Calculated properties

crystal, system, functional, remark, "log10 of the defect's diffusivity in cm²/s (charge +1, at 100 °C)", "log10 of the defect's diffusivity in cm²/s (charge +1, at 200 °C)", "log10 of the defect's diffusivity in cm²/s (charge +1, at 300 °C)", "log10 of the defect's diffusivity in cm²/s (charge +1, at 400 °C)"
interstitial H in amorphous InGaZnO4 (cooled at 3 K/ps), mean over samples, HSE06 (relaxed in HSE06) + transition-state theory with r2SCAN prefactors, "a learned potential made the glass; the activation energy is too high, to judge by measurements", -17.9, -14.4, -12.1, -10.5